Q: What does GGA-PBEsol give for PtAg5 (space group Cmmm)?
A: The lowest optical-branch frequency at the BZ center (negative for an imaginary mode) is 98.68 1/cm.

Task: estimate the PET-OMat-S (machine-learned potential) result for Pb3Sn3S4Se2 (space group P3m1) ([0001] axis strained uniaxially by +1%) (remark: without LO-TO splitting).
Answer: highest optical phonon frequency at Γ 220 1/cm